When an ordered monolayer of the carboxylic acid C8H8O2 (R-COOH → RCOO* + ½ H2, R = benzyl) on pristine RuAl(110) (coverage 3.19 molecules nm⁻², 2 per surface cell) is calculated with r2SCAN+rVV10 on rev-vdW-DF2 geometries (remark: this kind of calculation missed its lab check; r2SCAN+rVV10's magnetism here may be an artefact; such changes were mostly too negative; a ring has leant over, and binds through its carbons), the ΔΦ is -1.28 eV. When a C atom (in C2HF3O2; bonded to 3 F and C) of reacted CF3COOH (turned into C3H4F3O2 (with CH3 from the slab, on Si)) on amorphous SiO2 terminated with 2.1 OSiMe3 and 2.1 OH per nm² (adsorbed at an areal density of 0.69/nm²) is calculated with r2SCAN+rVV10 (remark: one small patch, and a learned potential made the glass; the surface is metastable, as it has a lower form; other products may be lower), the minimum C–F bond length is 1.34 Å, the length of the longest carbon–fluorine bond is 1.35 Å, the bonded C–C distance is 1.54 Å and the height along the surface normal, measured from the adsorbate-free slab's topmost heavy atom is 0.8 Å.